DFT results

Cd6STe5 (P-3m1) | MACE-MPA-0 (machine-learned potential) | lowest ω_opt(Γ) (< 0 if imaginary): -79.73 cm-1
tetragonal Co8B3C (P422, No. 89) | SevenNet-l3i5 (machine-learned potential) | lowest ω_opt(Γ) (< 0 if imaginary): -349.1 cm-1
4H-zinc sulphide | r2SCAN+D3(BJ) | lowest ω_opt(Γ) (< 0 if imaginary): 56.36 cm-1 | average ε∞: 5.414 | directionally averaged long-wavelength refractive index: 2.327 | birefringence (ne − no): 0.013; vs lab value: ZnS (cubic, F-43m): electronic permittivity = 5.1 (298 K); ZnS (wurtzite, P63mc): size of the birefringence = 0.004 (single crystal, at 1400 nm); ZnS (zincblende, F-43m): refractive index = 2.37 (average index)
ZnSnSb2 (I-42d) | PET-OMAD-S (machine-learned potential) | lowest ω_opt(Γ) (< 0 if imaginary): 39.77 cm-1